Computed values

Within DFT (PBEsol), barium bismuth oxide (space group #221) is found to have an E_form of -1.9 eV atom⁻¹.
Within DFT (r2SCAN), Mo₃Ni (space group #223) is found to have an E_form of 0.1 eV atom⁻¹.